Calculated properties

With r2SCAN ΔSCF on r2SCAN+rVV10 geometries, we obtain for a C atom (in C6H19N2Si, which has no bond to the surface; bonded to 3 H and N; C-N 1.49 Å; one of 3 alike) of reacted SiMe2(NMe2)2 (turned into C6H19N2Si (with H from the slab, with no bond to the surface)) on Ru(0001) fully covered with fcc-site H (coverage 0.99 × 10¹⁴ cm⁻²) (remark: not checked against measurements; other products may be lower) an initial-state part of the C 1s shift (relative to C bonded to 3 H and N in gaseous SiMe2(NMe2)2, after adding the adsorbate-free surface's work function) of 2.93 eV.